{"formula": "Rb2CaH4", "sg": "I4/mmm", "case": "(001) surface, 21.9 Å film", "xc": "HSE06@PBE", "calculated band gap [eV]": 4.16}
{"formula": "Fe2Pt3Ni", "sg": "P2/m", "xc": "DFT (PBE)", "ΔEf [eV per atom]": -0.19}